LaCu4In (F-43m); PBEsol; Voigt–Reuss–Hill shear modulus: 39.91 GPa; polycrystalline Young's modulus (Hill): 106.4 GPa; single-crystal elastic constant C11: 143.7 GPa; single-crystal elastic constant C12: 87.98 GPa; single-crystal elastic constant C44: 50.81 GPa; Poisson's ratio (Hill): 0.334
hafnium zirconium titanium nitride HfZr2TiN4 (Pmmm); SevenNet-0 (machine-learned potential); Voigt–Reuss–Hill shear modulus: 100.4 GPa; polycrystalline Young's modulus (Hill): 267.9 GPa; Poisson's ratio (Hill): 0.334; polycrystalline P-wave velocity: 6.957 km s⁻¹; transverse sound velocity vt of the polycrystalline aggregate: 3.471 km s⁻¹; Debye temperature (elastic): 512.5 K
MgCd2SeTe2 (Imm2); PET-OMAD-S (machine-learned potential); Voigt–Reuss–Hill shear modulus: 13.17 GPa; polycrystalline Young's modulus (Hill): 35.74 GPa; Poisson's ratio (Hill): 0.357; polycrystalline P-wave velocity: 3.402 km s⁻¹; transverse sound velocity vt of the polycrystalline aggregate: 1.605 km s⁻¹; Debye temperature (elastic): 170.2 K
Mg2YNi2 intermetallic (I4/mmm); PET-OMat-S (machine-learned potential); Voigt–Reuss–Hill shear modulus: 23.05 GPa; polycrystalline Young's modulus (Hill): 62.39 GPa; single-crystal elastic constant C11: 86.81 GPa; single-crystal elastic constant C12: 64.18 GPa; single-crystal elastic constant C13: 55.98 GPa; single-crystal elastic constant C33: 116.2 GPa
Sc10CuAu intermetallic (I4/mmm); PET-OMat-S (machine-learned potential); Voigt–Reuss–Hill shear modulus: 23.08 GPa; polycrystalline Young's modulus (Hill): 60.80 GPa; single-crystal elastic constant C11: 80.94 GPa; single-crystal elastic constant C12: 38.14 GPa; single-crystal elastic constant C13: 49.33 GPa; single-crystal elastic constant C33: 63.73 GPa
Ti3NbN4 (Pm-3m); PET-OMAD-S (machine-learned potential); Voigt–Reuss–Hill shear modulus: 161.3 GPa; polycrystalline Young's modulus (Hill): 404.8 GPa; single-crystal elastic constant C11: 597.1 GPa; single-crystal elastic constant C12: 114.3 GPa; single-crystal elastic constant C44: 122.5 GPa; Poisson's ratio (Hill): 0.255
Hf5Ni intermetallic (P4/mmm); MACE-MPA-0 (machine-learned potential); Voigt–Reuss–Hill shear modulus: 37.74 GPa; polycrystalline Young's modulus (Hill): 101.5 GPa; single-crystal elastic constant C11: 184.4 GPa; single-crystal elastic constant C12: 65.50 GPa; single-crystal elastic constant C13: 92.02 GPa; single-crystal elastic constant C33: 123.7 GPa
Nb2Ti3Ir intermetallic (R-3m); SevenNet-0 (machine-learned potential); Voigt–Reuss–Hill shear modulus: 32.77 GPa; polycrystalline Young's modulus (Hill): 91.88 GPa; single-crystal elastic constant C11: 177.2 GPa; single-crystal elastic constant C12: 124.5 GPa; single-crystal elastic constant C13: 142.3 GPa; single-crystal elastic constant C33: 285.8 GPa